Computed values

With DFT-PBEsol, we obtain for SnAg2BeTe4 in I-42m a bulk modulus of 49 GPa. Calculations on Zn2Cd3TeSe4 in Cm with hybrid DFT (HSE06) yield a bulk modulus of 51 GPa. Calculations on Al4NiPtIr2 in P4mm with DFT-PBEsol yield a bulk modulus of 215 GPa. With DFT-PBEsol, we obtain for In5Ni2Zr in I4/mmm a bulk modulus of 103 GPa. With PET-OMat-S (machine-learned potential), we obtain for Hf2Ni2Au in P4/mbm a bulk modulus of 162 GPa. Calculations on BeMgGe2P4 in I-4 with DFT (r2SCAN) yield a bulk modulus of 81 GPa. With DFT (r2SCAN), we obtain for chalcopyrite CuGaSe2 in I-42d a bulk modulus of 70 GPa. When it is measured, the bulk modulus is 71 GPa (chalcopyrite). With SevenNet-l3i5 (machine-learned potential), we obtain for IrRuSr8O12 in R-3 a bulk modulus of 92 GPa. With DFT-PBEsol, we obtain for Cu2In2Se3S in C2 a bulk modulus of 66 GPa. Calculations on Al6Cu2CoRu in P3m1 with MACE-MPA-0 (machine-learned potential) yield a bulk modulus of 132 GPa. Calculations on CrInCs2Cl6 in Fm-3m with DFT-PBEsol (remark: not the ground state) yield a bulk modulus of 23 GPa. With DFT (r2SCAN), we obtain for NbW3 in Immm a bulk modulus of 282 GPa. Calculations on Cu2BeBr4 in I-42m with PET-MAD-S 1.6 (machine-learned potential) yield a bulk modulus of 28 GPa. With MACE-MPA-0 (machine-learned potential), we obtain for RuCuNiPt in Imm2 a bulk modulus of 208 GPa. Calculations on CoAg in P-3m1 with DFT-PBEsol yield a bulk modulus of 158 GPa. Calculations on MoTa5 in C2/m with EAM (force field) yield a bulk modulus of 201 GPa. Calculations on CuLaO3 in P21/c with DFT-PBEsol yield a bulk modulus of 71 GPa. Calculations on YMg4Ca5 in P4/mmm with DFT-PBEsol yield a bulk modulus of 26 GPa. Calculations on MnV2Ti in Immm with MACE-MPA-0 (machine-learned potential) yield a bulk modulus of 169 GPa. Calculations on Y2AlIr3 in R-3m with MACE-MPA-0 (machine-learned potential) yield a bulk modulus of 146 GPa. With SevenNet-l3i5 (machine-learned potential), we obtain for Be2Ge2P3Sb in C2 a bulk modulus of 78 GPa. With PET-OMat-S (machine-learned potential), we obtain for Nb3TaC2 in Pmc21 a bulk modulus of 233 GPa. With DFT-PBEsol, we obtain for ZrAgAl in P-6m2 a bulk modulus of 118 GPa. Calculations on ZrGe3O8 in P2 with HISS yield a bulk modulus of 260 GPa.